First-principles data

Task: estimate the PBE+D3(BJ) result for a sheet of LiO4I [I41/a] (1 monolayer).
Answer: cleavage energy 0.37 J/m2

Task: estimate the PBE+D3(BJ) result for a sheet of VOCl [Pmmn] (1 monolayer).
Answer: cleavage energy 0.26 J/m2

Task: estimate the r2SCAN+D3(BJ) result for a sheet of 1T-SnSSe (3-layer stack).
Answer: cleavage energy 0.31 J/m2

Task: estimate the PBE+D3(BJ) result for a sheet of TiSnS4 [P2/m] (2-layer stack).
Answer: cleavage energy 0.43 J/m2

Task: estimate the PBE+D3(BJ) result for a sheet of ZnSiCS [R3m] (3-layer stack).
Answer: cleavage energy 0.52 J/m2

Task: estimate the DFT (LDA) result for a sheet of Ni2SbTe2 [P63/mmc] (2 layers).
Answer: cleavage energy 0.44 J/m2

Q: What does PBE+D3(BJ) give for a sheet of ZnTiSb2 [R3m] (3-layer stack)?
A: The cleavage energy is 0.58 J/m2.

Task: estimate the PBE+D3(BJ) result for a sheet of InGaSSe [R3m] (3-layer stack).
Answer: cleavage energy 0.33 J/m2

Task: estimate the PBE+D3(BJ) result for a sheet of WTeSe [C2/m] (2 layers).
Answer: cleavage energy 0.59 J/m2

Q: What does PET-OMAD-S+D3(BJ) (machine-learned potential) give for a sheet of AuI [P42/ncm] (1 layer)?
A: The cleavage energy is 0.57 J/m2.

Q: What does r2SCAN+D3(BJ) give for a sheet of Ga2TeSe [P63mc] (3-layer stack)?
A: The cleavage energy is 0.27 J/m2.

Task: estimate the MACE-MPA-0+D3(BJ) (machine-learned potential) result for a sheet of MoSSe [Cm] (3-layer stack).
Answer: cleavage energy 0.56 J/m2